Calculated properties

compound; case; functional; remark; nuclear quadrupole coupling constant CQ of ⁷³Ge [MHz]; ∫(ρ↑ − ρ↓) dV over the atom's Voronoi cell [electrons]
α-quartz GeO2; Al substituting for Ge (AlGe), charge 0, spin 1/2, about C1 symmetry, nucleus: Ge with 4 O at 1.71 to 1.75 Å, 3.48 Å from the atom with the most spin; PBEsol on HSE06 geometries; HSE06, which gave the structure, may spread the hole too far; 14.7; -0.001